First-principles data

In₅GaAs₂N₄ (Cm) by LDA (remark: doubtful: it includes the strain energy of another functional's geometry) => energy of mixing from In5GaAs6 and In5GaN6 in the Cm structure 118.8 meV/atom